Computed values

crystal	case	functional	remark	lower bound on log10 of the ratio of uptake rates, Rh(111) to SiO2, at 250 °C	lower bound on log10 of the ratio of uptake rates, Rh(111) to SiO2, at 350 °C	upper limit of log10 of the uptake rate on Rh(111) over that on SiO2 at 250 °C	upper limit of log10 of the uptake rate on Rh(111) over that on SiO2 at 350 °C
bare Rh(111) versus amorphous SiO2 with 4.1 OH per nm²	initial uptake of tricarbonyl(trimethylenemethane)ruthenium with no inhibitor, precursor at 10 Pa	transition-state theory on rev-vdW-DF2//r2SCAN+rVV10 (no better than guessing on published processes)	this method missed its lab check on sticking probabilities; first steps on ideal surfaces, not a film's selectivity; one patch of a glass that a learned potential made; the limits are for a further step that takes 1 s or no time; the reference surface relaxed to a lower form; the slab has a lower form; this approach missed its lab check on selectivity; uptake on Rh(111) may be too high	7.9	7.5	10.3	11.6